Computed values

Compound; Functional; Remark; Result
PtTe2/1L α-In2Se3 (tetrahedral In down) contact; r²SCAN+rVV10 with HSE06 band edges; this method failed a lab check: a barrier's change between two contacts, against spectra; "Ec − EF at the interface 0.340 eV; EF − Ev at the interface 1.20 eV"
CeO2(110)/InTaO4(110) junction; r²SCAN+rVV10 with HSE06 band edges; -; "VBO (film − the substrate) 0.234 eV; CBO (film − the substrate) -1.65 eV"